Simulation summary

With PBEsol, we obtain for S impurity at the fcc Ir Σ9 (221)[1-10] symmetric tilt GB (1.13 solute atoms per nm²) (remark: the same calculation in r2SCAN missed its lab check) a segregation energy from its most stable site in bulk Ir (negative if bound) (most stable site) of -1.48 eV.